DFT results

With HSE06 at r2SCAN's lattice, we obtain for the carbon-silicon pair (CSi–SiC) in 4H-SiC (4H polytype, charge state +1, point group Cs) an average C–C bond length over 3 bonds to the defect C in a 96-site supercell with one k-point of 1.646 Å and a d(Si–C) at the defect (96-atom host supercell, 1 k-point) of 1.837 Å.